Simulation summary

HSE06-D3(BJ)//r2SCAN+rVV10 gives the reaction MoF6 → MoF5* + F* on amorphous TiO2 with 4.1 OH per 100 Å² of surface (surface cell area 1.46 nm²) (remark: not checked against measurements; one patch of a glass that a learned potential made) a ΔE, separated reactants → adsorbed products, annealed surface of -1.44 eV.
rev-vdW-DF2//r2SCAN+rVV10 predicts that the reaction Mo(CO)6 → Mo(CO)5* + CO* at a full inhibitor layer of 1,3-dimethylimidazol-2-ylidene (bound by IMe → C5H7N2* + ½ H2; 2.6 per nm²) on bare molybdenum(110) (surface cell area 1.54 nm²) (remark: not checked against measurements; the inhibitors move aside, over an unknown barrier) has a reaction energy to the adsorbed products, relative to the separated reactants of -1.06 eV.